Simulation summary

NbV2Ru6Zn3 (Immm, No. 71) / LDA (VWN) (remark: doubtful: it includes the strain energy of another functional's geometry) / mixing enthalpy with respect to Fm-3m NbRu2Zn and Fm-3m VRu2Zn 5.054 meV atom⁻¹